{"formula": "PbC2O4·2H2O(100) surface", "sg": "Pnma, orthorhombic", "case": "2 O termination above 2 H, from the bulk band edges", "xc": "r²SCAN+rVV10", "electron affinity [eV]": 2.7}
{"formula": "orthorhombic MgB12C2(010) surface", "case": "half a plane of Mg termination above BC, from the bulk band edges", "xc": "HSE06", "electron affinity [eV]": 2.7}
{"formula": "BaFe2(SeO3)4(001) surface", "sg": "P2/c, monoclinic", "case": "O (out of SeO) termination above half a plane of Ba, Se (out of SeO) and O, from the bulk band edges", "xc": "HSE06", "electron affinity [eV]": 3.8}
{"formula": "Ba2SrSnSe4(10-1) surface", "sg": "P2/m, monoclinic", "case": "BaSnSe2 termination above Se, from the bulk band edges", "xc": "HSE06", "electron affinity [eV]": 2.5}
{"formula": "trirutile Cr2WO6(100) surface", "case": "3 O termination above Cr2W, from the bulk band edges", "xc": "r²SCAN+U", "electron affinity [eV]": 5.7}
{"formula": "Aurivillius-phase barium bismuth tantalate(101) surface", "sg": "I4/mmm, tetragonal", "case": "half a plane of O termination above TaO, O and O, from the bulk band edges", "xc": "r²SCAN", "electron affinity [eV]": 3.6}
{"formula": "NiWO4", "sg": "P2/c", "case": "(110) surface, ending in O over O, from the bulk band edges", "xc": "r²SCAN+U", "electron affinity [eV]": 5.4}
{"formula": "Zn2TeSe(100) surface", "sg": "P-4m2, tetragonal", "case": "ZnSe termination above ZnTe, from the bulk band edges", "xc": "r²SCAN+rVV10", "electron affinity [eV]": 4.0}